First-principles data

HfSTe, ultrathin sheet, bilayer, one layer rotated by 180°, Te directly above S by optB86b-vdW => theoretical VBM–CBM gap 0.00 eV
HfSeS [P3m1], superlattice with 3/3 periodicity by PBE+D3(BJ) => theoretical VBM–CBM gap 0.18 eV
behierite (BTaO4) by PBE0@PBE => theoretical VBM–CBM gap 6.29 eV
Ni6FePt [R-3m], superlattice with 2/2 periodicity by DFT-PBE => theoretical VBM–CBM gap 0.00 eV
SnSeTe, ultrathin sheet, bilayer, one layer rotated by 180°, Te directly above Te by PBE+D3(BJ) => theoretical VBM–CBM gap 0.00 eV
TaNb5C3N3 [P-62m], 2 + 2 superlattice by DFT-r2SCAN => theoretical VBM–CBM gap 0.00 eV
GaAlBiSb [P3m1], 3 + 3 superlattice by r2SCAN+D4 => theoretical VBM–CBM gap 0.00 eV
ordered In0.5Ga0.5Se [Pmn21] by GW (G0W0@PBE) => theoretical VBM–CBM gap 1.25 eV
In3GaTe2Se2 [P3m1] by HSE06@PBE (remark: doubtful: a single step from semilocal orbitals may not be sound here) => theoretical VBM–CBM gap 0.34 eV
Cd2MgZnS2Se2 [P3m1], 2 + 2 superlattice by PBE0@PBE => theoretical VBM–CBM gap 3.08 eV
SnSTe [P3m1] by PBE+D3(BJ) => theoretical VBM–CBM gap 0.00 eV
tungsten(IV) sulfide, ultrathin sheet, bilayer, parallel stacking, S over W by DFT (LDA) => theoretical VBM–CBM gap 1.30 eV